{"compound": "F dopant on the O site at the 180° (010) domain wall in orthorhombic Pca2_1 HfO2", "system": "with the tetragonal pattern reversed and the polar layers in register, which is locally Pbca, charge +1, defect at (0.25, 0.25, 0.25) of the non-polar parent's cell, 4-fold O site, one defect per 53 Å² of wall", "method": "r2SCAN+rVV10", "minimum F bond length at the lowest-energy domain-wall site [angstrom]": 2.17, "net atomic charge of F from Bader analysis, most stable site at the DW [e]": -0.82, "minimum F bond length in the lower-energy domain [angstrom]": 2.17, "net Bader charge of F in the lower-energy domain [e]": -0.82}